DFT results

Within ωB97M-V//ωB97X-D3(BJ), loss of CO from gas-phase Mo(CO)(PF₃)⁺ to form Mo(PF₃)⁺ (remark: not checked against measurements; a ground state's spin is unsure) is found to have a ΔE of dissociation at 0 K of 1.05 eV.
An interstitial H atom (Hᵢ) in hexagonal GaN (charge state +1) was studied in HSE06 (partly with r2SCAN force constants) + T-matrix (remark: not checked against measurements; the defect's scattering is probably a little low; a weak resonance can come from the cell's size; rough, as an atom is too loosely held to be harmonic), where its ν_res for phonon scattering equals 2.6 THz.
anatase TiO2 with 2 La for Ti and 1 O vacancy in 12 formula units (lowest arrangement found, stress-free, space group P1) was studied in DD-PBE0 on r2SCAN+rVV10 geometries (remark: not checked against measurements; the anatase cell is partly reconstructed), where its calculated band gap Eg equals 4.64 eV.
Within optB88-vdW//r2SCAN+rVV10, the reaction SiMe(NMe2)3 → SiMe(NMe2)2* + NMe2* (SiMe(NMe2)3 = tris(dimethylamino)(methyl)silane) on amorphous Al₂O₃ with 7.2×10¹⁴ OH/cm² (surface cell area 1.11 nm²) (remark: not checked against measurements; one patch of a glass that a learned potential made; other bonds change too; the slab has a lower form) is found to have an E(adsorbed products) − E(separated reactants) of -1.43 eV.
Within r2SCAN + Boltzmann transport with a constant relaxation time, cubic Sc₄Ru₇Ge₆ [#229] (geometry optimized at the r²SCAN level) (remark: this method missed its lab check on Hall coefficients for a constant mean free path; the mean Hall coefficient's sign depends on the scattering that is assumed) is found to have an ordinary Hall coefficient for ωcτ ≪ 1 at 295 K (RH < 0 for electrons) of -6.74 ×10⁻¹⁰ m³/C.
The reaction HfCp2Cl2 → Hf(C5H5)2Cl* + Cl* (HfCp2Cl2 = dichlorobis(cyclopentadienyl)hafnium) on clean Ru(0001) (surface cell area 1.01 nm²) was studied in r2SCAN+rVV10 (remark: other bonds change too), where its q_Bader of the reacting Ru atom at the transition state equals -0.12 e, its q_Bader of the reacting Hf atom at the transition state equals 2.00 e and its q_Bader of the reacting Cl atom at the transition state equals -0.58 e.
Within r2SCAN-D4//ωB97X-D3(BJ), the gas-phase dissociation BMe2Et → BMe2 + C2H5 (remark: not checked against measurements) is found to have a BDE(0 K) of 3.88 eV.
Within r2SCAN+rVV10 on rescaled rev-vdW-DF2 geometries, one Sb-for-Si substitution 4.4 Å deep in tetragonal WSi₂(112) with Si termination (remark: the same calculation in rev-vdW-DF2 missed its lab check on pure metals) is found to have a substitutional incorporation energy (Sb source: gaseous SbH₃ minus 3/2 H₂, Si sink: crystalline Si) of 0.73 eV.
Within r2SCAN, Mn at the Σ11 (113)[11̄0] symmetric tilt grain boundary in bcc Mo (1 solute atom per 0.99 nm²) (remark: not checked against measurements) is found to have a free surface segregation energy E_seg (bulk Mo substitutional reference, most stable site on either fracture surface, exothermic negative) of -1.01 eV.
Within r2SCAN + one-dimensional multiphonon theory with HSE06 coupling, As on Si's site next to interstitial H in α-quartz SiO2 [P3221] (net spin 1 μB at charge -1 and 0 μB at charge -2, in a metastable form at charge -1) (remark: one charge is never the lowest (negative U); the pair isn't bound at some charges; the repulsion is overstated; depends on where the coupling is taken; such values missed their lab check badly, and real capture can be far faster) is found to have a direct multiphonon electron capture cross-section at 300 K, charge state -1 of 8.2e-23 cm².
an isolated pair of neutral Al and Cr atoms (lowest electronic state found, spin-unrestricted) was studied in scalar-relativistic r2SCAN, where its net number of unpaired electrons at 0.15 Å equals 1, its net number of unpaired electrons at 0.2 Å equals 1, its net number of unpaired electrons at 0.25 Å equals 1, its net number of unpaired electrons at 0.35 Å equals 1, its net number of unpaired electrons at 0.4 Å equals 1 and its net number of unpaired electrons at 0.45 Å equals 1.
A surface Ru atom (bonded to H, 6 Al and 4 Ru; level with the adsorbate-free surface's top heavy atom; one of 2 alike) beside reacted Ru(EtCp)2 (split into C14H17Ru (on Al and Ru) and H (on Ru)) on bare RuAl (110) substrate (areal coverage of 1.00 per square nanometer) was studied in r2SCAN ΔSCF on r2SCAN+rVV10 geometries (remark: its lab check passed, but had no case like this; other products may be lower), where its Ru 3d5/2 binding energy shift relative to the substrate peak equals -0.06 eV, its initial-state contribution to the Ru 3d5/2 core-level shift relative to the substrate peak equals -0.02 eV and its Ru 3d5/2 XPS shift due to final-state effects, measured from the substrate's own peak equals -0.04 eV.
Within HSE06, a N substitutional on O (N_O) in cuprite (Cu₂O) (ground-state configuration in each charge state) (remark: the supercell may bias an open shell's anisotropy; not checked against measurements) is found to have a lower bound over defect orientations of the formation energy change per unit tensile biaxial strain in the (001) plane, defect charge 0 of -26 meV/%, a largest (most positive or least negative) strain derivative of the formation energy among defect orientations, (001) biaxial tension, q = 0 of 21 meV/%, a dE_f/dε for uniaxial stress ∥ [110] (ε > 0 in tension, q = 0, min. over orientations) of -9 meV/% and a highest slope of formation energy vs. tensile strain among defect orientations, uniaxial stress along [110], charge 0 of 10 meV/%.
Within r2SCAN+rVV10, wurtzite AlN doped with 16.7% Y on the cation sites, with the dopants aligned in continuous columns along the c axis (unstrained single-domain Al₄₀Y₈N₄₈ supercell) is found to have a frozen-ion piezoelectric constant e33 of -0.46 C m⁻², an e33 − e33^(0), with e33^(0) the clamped-ion term of 2.15 C m⁻² and a clamped-ion C33 of 422 GPa.
Within rev-vdW-DF2, Mo in place of one Zr atom 1.1 Å below the Si-terminated ZrSi2(021) surface (axes c < a < b) is found to have a h_Mo above the clean-surface top atomic plane of -1.39 angstrom, a Mo displacement from the ideal lattice site of 0.31 angstrom, a nearest Mo–Si separation of 2.53 angstrom, a Bader charge on Mo of 0.28 e and a maximum host-atom displacement Δr_max of 0.26 angstrom.
An O atom (bonded to 2 In and 1 Ga at 1.81 to 2.12 Å) in amorphous indium-gallium oxide (2:1 In:Ga) (no defects, quench #1) was studied in LAK on r2SCAN geometries (remark: such values missed their lab check; a learned potential made the glass), where its ¹⁷O QCC (C_Q) equals 4.91 MHz.